Calculated properties

NaLi$_{2}$MoO$_{3}$F$_{3}$ [R3] by PBEsol -> mass density 3.520 g/cm^3, average nearest-neighbour interatomic distance 1.902 Å, a-axis lattice constant 5.203 Å, c lattice constant 14.35 Å, average bond length from Na to its 6 closest atoms 2.327 Å, average bond length from Li to its 6 closest atoms 2.109 Å
Bi6SeS5Te3 [Cm] by HSE06+D3 -> mass density 7.038 g/cm^3, average nearest-neighbour interatomic distance 2.830 Å, a-axis lattice constant 7.190 Å, lattice parameter b 12.45 Å, c lattice constant 10.17 Å, β (conventional cell) 103.6 degrees
PtNi$_{2}$PdGe$_{2}$Si$_{2}$ [I4mm] by PBEsol -> mass density 9.495 g/cm^3, average nearest-neighbour interatomic distance 2.393 Å, a-axis lattice constant 4.702 Å, c lattice constant 19.63 Å, average bond length from Ni to its 6 closest atoms 2.469 Å, average bond length from Pd to its 6 closest atoms 2.508 Å
NaGaSe$_{2}$ [I$\bar{4}$2d] by PBEsol -> mass density 3.963 g/cm^3, average nearest-neighbour interatomic distance 2.535 Å, a-axis lattice constant 6.667 Å, c lattice constant 9.451 Å, average bond length from Na to its 4 closest atoms 2.889 Å